According to r²SCAN, a nearest-neighbor Be_{Si}–P_{C} pair in 4H-SiC (4H polytype, charge +1, on the Si site with 4 C at 1.89 to 1.90 Å and the C site with 4 Si at 1.89 Å) (remark: the ground state's spin is unsure) has a q_Bader(C) at 2.2 Å from the defect centre (mean of 2 atoms, lower-valued of 2 distinct sets there) of -2.63 e, a C QTAIM charge (single atom, 2.2 Å from the defect centre, higher-valued of 2 site types there) of -2.53 e, a mean Bader charge per atom for 3 Si atoms lying 2.8 Å from the defect center of 2.65 e, a net Bader charge of one silicon atom located 3.0 Å from the centre of the defect of 2.72 e, a mean Bader charge per atom for 2 Si atoms lying 3.1 Å from the defect center of 2.74 e and a mean Bader charge per atom for 2 C atoms lying 3.4 Å from the defect center of -2.72 e.

At the r2SCAN on r2SCAN+rVV10 geometries level, a C atom (bonded to 3 H and Zn; one of 2 alike) of intact adsorbed ZnMe2 on bare Ru(0001) (coverage 0.99 per nm²) (remark: at best metastable, as a reacted form is lower) shows a ground-state Bader charge of C of -0.41 e, a Bader charge on core-ionised C, counting the hole's positive charge of -1.23 e and a ΔN_Bader of the adsorbate (core-hole state minus ground state, overestimates charge transfer) of 0.56.

At the r2SCAN on r2SCAN+rVV10 geometries level, a C atom (bonded to 3 H and B; one of 3 alike) of intact adsorbed BMe3 on HfO2 (amorphous, 6.7 surface OH per nm²) (coverage 0.84 per nm²) (remark: one small patch, and a learned potential made the glass) shows a ground-state Bader charge of C of -0.50 e, a Bader charge on core-ionised C, counting the hole's positive charge of -1.27 e, a ΔN_Bader of the adsorbate (core-hole state minus ground state, overestimates charge transfer) of 0.09 and a difference between the highest and lowest initial-state C 1s shifts of like atoms of 0.18 eV.

According to r2SCAN on r2SCAN+rVV10 geometries, a C atom (bonded to H and 2 C, and to C of the surface; one of 3 alike) of intact adsorbed pyridine on clean diamond C(100)(2×1), symmetric-dimer reconstruction (coverage 0.99 per nm²) has a ground-state Bader charge of C of -0.04 e, a Bader charge on core-ionised C, counting the hole's positive charge of -1.05 e, a ΔN_Bader of the adsorbate (core-hole state minus ground state, overestimates charge transfer) of 0.71 and a difference between the highest and lowest initial-state C 1s shifts of like atoms of 0.15 eV.

According to r2SCAN on r2SCAN+rVV10 geometries, a C atom (bonded to 2 H, N and C; one of 4 alike) of intact adsorbed Hf(NEtMe)4 on distorted form of the adsorbate-free c-TaN(100) surface (coverage 0.65 per nm²) (remark: the thin slab distorts; the surface is metastable, as it has a lower form) has a ground-state Bader charge of C of 0.36 e and a difference between the highest and lowest initial-state C 1s shifts of like atoms of 0.41 eV.

According to r2SCAN on r2SCAN+rVV10 geometries, a C atom (bonded to 3 H and N; one of 4 alike) of intact adsorbed SiMe2(NMe2)2 on clean p(2×2)-reconstructed Si0.5Ge0.5(100) surface with asymmetric dimers (coverage 0.82 per nm²) (remark: one random arrangement of the alloy; at best metastable, as a reacted form is lower) has a ground-state Bader charge of C of 0.39 e, a Bader charge on core-ionised C, counting the hole's positive charge of -0.74 e, a ΔN_Bader of the adsorbate (core-hole state minus ground state, overestimates charge transfer) of 0.14 and a difference between the highest and lowest initial-state C 1s shifts of like atoms of 0.14 eV.

According to r2SCAN on r2SCAN+rVV10 geometries, a C atom (bonded to 3 H and N; C-N 1.46 Å; one of 5 alike) of intact adsorbed SiH(NMe2)3 on bare C54-TiSi2(001) (coverage 0.64 per nm²) (remark: the thin slab distorts; the surface is metastable, as it has a lower form; the hole is probably overscreened in this small cell) has a Bader charge on core-ionised C, counting the hole's positive charge of -0.77 e and a ΔN_Bader of the adsorbate (core-hole state minus ground state, overestimates charge transfer) of 0.36.

According to r2SCAN on r2SCAN+rVV10 geometries, a C atom (bonded to 3 H and C; one of 4 alike) of intact adsorbed Si(OEt)4 on bare MgO(100) surface (coverage 0.71 per nm²) has a ground-state Bader charge of C of 0.06 e, a Bader charge on core-ionised C, counting the hole's positive charge of -1.11 e, a ΔN_Bader of the adsorbate (core-hole state minus ground state, overestimates charge transfer) of 0.10 and a difference between the highest and lowest initial-state C 1s shifts of like atoms of 0.26 eV.

According to r2SCAN on r2SCAN+rVV10 geometries, a C atom (bonded to 2 H and 2 C; C-C 1.53 to 1.54 Å) of intact adsorbed BuPO3H2 on bare Mo(110) (coverage 0.65 per nm²) has a ground-state Bader charge of C of 0.03 e, a Bader charge on core-ionised C, counting the hole's positive charge of -1.05 e and a ΔN_Bader of the adsorbate (core-hole state minus ground state, overestimates charge transfer) of 0.34.

At the r2SCAN on r2SCAN+rVV10 geometries level, a C atom (bonded to 2 O) of intact adsorbed CO2 on a-Al2O3 (7.2 F/nm²) (coverage 0.90 per nm²) (remark: one small patch, and a learned potential made the glass; the surface is metastable, as it has a lower form) shows a ground-state Bader charge of C of 2.25 e.

At the r2SCAN on r2SCAN+rVV10 geometries level, a C atom (in a molecule with no bond to the surface; bonded to 2 H, C and Si) of intact adsorbed Si(nPr)(OMe)3 on TMS-functionalized α-cristobalite SiO2(101) with 2.4 O-TMS and 2.4 OH per nm² (coverage 0.61 per nm²) (remark: one of several forms of this termination) shows a ground-state Bader charge of C of -0.71 e, a Bader charge on core-ionised C, counting the hole's positive charge of -1.40 e and a ΔN_Bader of the adsorbate (core-hole state minus ground state, overestimates charge transfer) of 0.06.

At the r2SCAN on r2SCAN+rVV10 geometries level, a C atom (in C9H17N2Zr; bonded to H, 2 C and Zr; one of 5 alike) of the adsorbed product of the step O-H* + ZrCp(NMe2)3 → O-Zr(C5H5)(NMe2)2* + HNMe2 on hydroxylated wurtzite ZnO(0001), with 5.6 bridging OH per nm² (coverage 0.92 per nm²) (remark: the slab has an unscreened polarization field; the product may have lower forms) shows a ground-state Bader charge of C of -0.17 e, a Bader charge on core-ionised C, counting the hole's positive charge of -1.27 e, a ΔN_Bader of the adsorbate (core-hole state minus ground state, overestimates charge transfer) of 0.23 and a difference between the highest and lowest initial-state C 1s shifts of like atoms of 0.10 eV.

According to r2SCAN on r2SCAN+rVV10 geometries, a C atom (in C2H5O; bonded to 2 H, O and C) of reacted EtOH (split into C2H5O (on Ti) and H (on Ti)) on bare Ti(0001) (coverage 0.84 per nm²) (remark: other products may be lower) has a ground-state Bader charge of C of 0.40 e, a Bader charge on core-ionised C, counting the hole's positive charge of -0.65 e and a ΔN_Bader of the adsorbate (core-hole state minus ground state, overestimates charge transfer) of 0.44.

At the r²SCAN level, C on B's site next to a vacancy of B in h-BN (P63/mmc) (at the measured lattice, charge -2, atom: C with 3 N at 1.28 to 1.43 Å, part of the defect) shows a ground-state Bader charge of C of 1.61 e.

At the r2SCAN on r2SCAN+rVV10 geometries level, a C atom (in a molecule with no bond to the surface; bonded to H, 2 C and Hf; one of 5 alike) of intact adsorbed HfCp(NMe2)3 on β-Si3N4(0001) with 6.0 NH2 and 6.0 NH per nm² (coverage 0.67 per nm²) shows a ground-state Bader charge of C of -0.17 e, a Bader charge on core-ionised C, counting the hole's positive charge of -1.29 e, a ΔN_Bader of the adsorbate (core-hole state minus ground state, overestimates charge transfer) of 0.05 and a difference between the highest and lowest initial-state C 1s shifts of like atoms of 0.09 eV.

At the r²SCAN level, an additional C atom in a-TaC (in one cell, at the highest saddle of the easiest endless path, with nearby atoms C 1.46, Ta 2.01, Ta 2.04, Ta 2.11 Å away) (remark: a learned potential made the glass) shows a C Bader charge of -1.02 e, an est. partial vol. of C of 8.4 Å^3 and a maximum host-atom displacement (C atom) of 0.37 Å.